Calculated properties

PBEsol predicts that BaB₂ZrO₆ [R3̄] has a formation enthalpy of -2.99 eV per atom.

PBE predicts that AgP3 [Pm-3m] has a formation enthalpy of 0.76 eV per atom. As measured, AgP3 (phase not stated) has a formation enthalpy of -0.179 eV/atom (298 K, relative to white phosphorus).

PET-OMAD-S (machine-learned potential) gives C₃Si₅ [P3m1] a formation enthalpy of 0.44 eV per atom.

SevenNet-0 (machine-learned potential) predicts that Zn₂CdS₂Se [P3m1] has a formation enthalpy of -0.69 eV per atom.

PET-OMAD-S (machine-learned potential) predicts that SnHgNAs [R3m] has a formation enthalpy of 0.43 eV per atom.

PBEsol predicts that WRuSi [P-62m] has a formation enthalpy of -0.27 eV per atom.

vdW-DF-cx predicts that Ni₃PdPt₂Fe₂ [Pmm2] (remark: doubtful: it includes the strain energy of another functional's geometry) has a formation enthalpy of -0.11 eV per atom.

PBE gives HoNdMn7Co10 [R3m] a formation enthalpy of 0.01 eV per atom.

PBEsol gives In₂Ni₃ [R3̄m] (remark: doubtful: it includes the strain energy of another functional's geometry) a formation enthalpy of -0.16 eV per atom.

r2SCAN predicts that GeAs₂S₂Te₂ [I4̄m2] has a formation enthalpy of 0.13 eV per atom.

MACE-MPA-0 (machine-learned potential) predicts that AlInZn₂O₅ [P6₃/mmc] has a formation enthalpy of -2.04 eV per atom.

r2SCAN predicts that HfO2 [P42/nmc] (remark: doubtful: it includes the strain energy of another functional's geometry) has a formation enthalpy of -3.75 eV per atom. As measured, HfO2 (monoclinic, P21/c) has a formation enthalpy of -1144.7 kJ/mol (298 K).

PET-OMAD-S (machine-learned potential) gives SnMgN₂ [R3m] a formation enthalpy of -0.34 eV per atom.

revPBE predicts that Li₇InO₄ [C2/m] (remark: doubtful: it includes the strain energy of another functional's geometry) has a formation enthalpy of -1.34 eV per atom.

PBEsol gives ordered Si₀.₅Ge₀.₅ [P3m1] a formation enthalpy of 0.02 eV per atom.

LDA predicts that NiRuPd₂Ge₂ [P6̄m2] (remark: doubtful: it includes the strain energy of another functional's geometry) has a formation enthalpy of -0.25 eV per atom.

r2SCAN gives Sn₂Si [Imm2] a formation enthalpy of 0.12 eV per atom.

LDA gives HfGeSi₂O₈ [P3m1] a formation enthalpy of -2.73 eV per atom.

LAK gives VHfN₂ [P4/mmm] (remark: doubtful: it includes the strain energy of another functional's geometry) a formation enthalpy of -1.53 eV per atom.

PBEsol predicts that Nb2O5 [Pbam] has a formation enthalpy of -2.63 eV per atom. Measurements on Nb2O5 (phase not stated) find a formation enthalpy of -1901.6 kJ/mol (298 K).

PBE gives AlGa₂In₃Sb₆ [Cm] (remark: doubtful: it includes the strain energy of another functional's geometry) a formation enthalpy of -0.11 eV per atom.

r2SCAN predicts that Pb₇Si [P3m1] has a formation enthalpy of 0.29 eV per atom.

SevenNet-0 (machine-learned potential) gives Ir₂PdRuGe₄ [Pm] (remark: doubtful: it relaxed to a cell whose proportions differ from the given one's by over 8%) a formation enthalpy of -0.39 eV per atom.

PET-OMAD-S (machine-learned potential) predicts that ordered Hf₀.₂₅Ti₀.₇₅Si [Pmmm] has a formation enthalpy of -0.58 eV per atom.